Calculated properties

At the HSE06 level, Fe substituting for Ti (Fe(Ti)) in L21 AlCu₂Ti (site fraction 1/8) shows a mean density of states in a window of roughly ±0.4 eV centred on E_F of 0.294 states/eV per atom, a spin polarisation near the Fermi level of 3.15 %, a total spin moment m_s of the cell of 5.062 μB and a largest local magnetic moment (spin contribution) of 3.373 μB.
At the PBEsol level, a neutral Rh vacancy (site 1 of 3) in Y4Rh3Pt (P4/mmm) (32-atom cell) shows a mean density of states in a window of roughly ±0.4 eV centred on E_F of 0.515 states/eV per atom.
According to BLYP, ClLa₅Sn₃ (P6₃/mcm) has a mean density of states in a window of roughly ±0.4 eV centred on E_F of 0.872 states/eV per atom.
According to HSE12, a neutral Y vacancy (V(Y)) in CFe₂Si₂Y₂ (C2/m) (28-atom host supercell) has a mean density of states in a window of roughly ±0.4 eV centred on E_F of 0.267 states/eV per atom.
According to PBEsol, neutral Rh on the Ni site (Rh(Ni)) in NiRh₂Ta (P4/mmm) (32-atom host supercell) has a mean density of states in a window of roughly ±0.4 eV centred on E_F of 0.648 states/eV per atom.
At the AM05 level, Al substituting for Sn (6-fold site) in CuMn2Sn2 (Pmma) (25% Al) shows a mean density of states in a window of roughly ±0.4 eV centred on E_F of 0.738 states/eV per atom, a spin polarisation near the Fermi level of -24.50 %, a total spin moment m_s of the cell of 10.2 μB and a largest local magnetic moment (spin contribution) of 2.907 μB.
According to HSE06, Pb₃Pt₆SbZn₂ (Pm) has a mean density of states in a window of roughly ±0.4 eV centred on E_F of 0.300 states/eV per atom and an enthalpy of mixing ΔH_mix from the Cmcm end members Pt₃ZnSb₂ and Pt₃ZnPb₂ of -5.329 meV/atom.
At the LDA level, ScTeZr (P4/nmm) shows a mean density of states in a window of roughly ±0.4 eV centred on E_F of 0.747 states/eV per atom.
According to r²SCAN+D3(BJ)-ATM, a neutral Mo vacancy (site 2 of 4) in NbMo15 (Pm-3m) (32-atom cell) has a mean density of states in a window of roughly ±0.4 eV centred on E_F of 0.577 states/eV per atom.
According to HSE06, Ag substituting for Zn (Ag(Zn)) (site 1 of 3) in Ca₂PdSi₃Zn₄ (P4̄m2) (site fraction 1/12) has a mean density of states in a window of roughly ±0.4 eV centred on E_F of 0.270 states/eV per atom.
At the SOGGA level, neutral W on the Mo site (W(Mo)) (next to 1 Ge and 9 Si) in ordered W₀.₅Mo₀.₅Ge₀.₂₅Si₁.₇₅ (P4mm) (48-atom host supercell) shows a mean density of states in a window of roughly ±0.4 eV centred on E_F of 0.145 states/eV per atom.
According to HSE06, Ag₂Au₄Pd₅ (P1̄) (remark: doubtful) has a mean density of states in a window of roughly ±0.4 eV centred on E_F of 0.281 states/eV per atom.
According to r²SCAN+SOC, As₃GeTe₃Y₈ (R3̄m) has a mean density of states in a window of roughly ±0.4 eV centred on E_F of 0.404 states/eV per atom.
According to PBEsol, Ti substituting for vanadium (Ti(V)) in Mo₂S₄V (P1̄) (site fraction 1/4) (remark: doubtful: the cells may differ in a second way, such as a distortion that only some of them made, so their differences needn't come from the stated change) has a mean density of states in a window of roughly ±0.4 eV centred on E_F of 0.535 states/eV per atom.
At the LDA level, C substituting for P (C(P)) (8-fold site) in Cu₂La₂P₃ (P1̄) (site fraction 1/12) shows a mean density of states in a window of roughly ±0.4 eV centred on E_F of 0.285 states/eV per atom.
According to r²SCAN, P substituting for C (P(C)) in CSc₅ (R3̄m) (site fraction 1/4) has a mean density of states in a window of roughly ±0.4 eV centred on E_F of 1.265 states/eV per atom.
At the HSE06 level, Na substituting for Sr (Na(Sr)) in infinite-layer CuO₂Sr (P4/mmm) (site fraction 1/8) shows a mean density of states in a window of roughly ±0.4 eV centred on E_F of 0.162 states/eV per atom.
According to v2-sregTM, Co₃Fe₂Mn₃ (Pmm2) (remark: doubtful) has a mean density of states in a window of roughly ±0.4 eV centred on E_F of 1.099 states/eV per atom, a spin polarisation near the Fermi level of 9.14 % and a largest local magnetic moment (spin contribution) of 1.739 μB.
According to WC, IPdTe (P4₂/mmc) has a mean density of states in a window of roughly ±0.4 eV centred on E_F of 0.518 states/eV per atom.
At the MGGAC level, neutral Al on the W site (Al(W)) in AlFe₄W (F4̄3m) (24-atom host supercell) shows a mean density of states in a window of roughly ±0.4 eV centred on E_F of 0.602 states/eV per atom, a spin polarisation near the Fermi level of 3.48 %, a total spin moment m_s of the cell of 35.42 μB and a largest local magnetic moment (spin contribution) of 2.483 μB.
At the HSE06 level, Bi substituting for Si (Bi(Si)) in Mn5Si3-type Si₃Y₅ (site fraction 1/12) shows a mean density of states in a window of roughly ±0.4 eV centred on E_F of 0.448 states/eV per atom.
According to PBEsol, NiPd₂Zn (Fm3̄m) (remark: doubtful: the average over energy may be far from the value at the Fermi level itself, and can even change the other way) has a mean density of states in a window of roughly ±0.4 eV centred on E_F of 1.249 states/eV per atom and a spin polarisation near the Fermi level of -44.86 %.
According to HSE06, La substituting for Ba (La(Ba)) (12-fold site) in BaGe₃ (I4/mmm) (site fraction 1/8) has a mean density of states in a window of roughly ±0.4 eV centred on E_F of 0.327 states/eV per atom.
According to SCAN+rVV10, CuHf₄Si (P4/mcc) has a mean density of states in a window of roughly ±0.4 eV centred on E_F of 0.925 states/eV per atom.